Task: estimate the PBEsol result for Au2HgGeS2Se2 in C2, monoclinic.
Answer: calculated band gap 1.02 eV